Calculated properties

When V_O with 2 added F near the a-HfO<sub>2</sub>/a-In<sub>2</sub>O<sub>3</sub> interface (z = 0.6 Å into amorphous In<sub>2</sub>O<sub>3</sub>, with z = 0 at interface 1) is calculated with HSE06 hybrid DFT (remark: one site in one model; a metastable level; the glass itself may hold the carrier; this method missed its lab check), the E(+2/+1) − E<sub>V</sub>, with E<sub>V</sub> of amorphous In<sub>2</sub>O<sub>3</sub> is 1.14 eV and the E(+1/0) − E<sub>V</sub>, with E<sub>V</sub> of amorphous In<sub>2</sub>O<sub>3</sub> is 0.68 eV.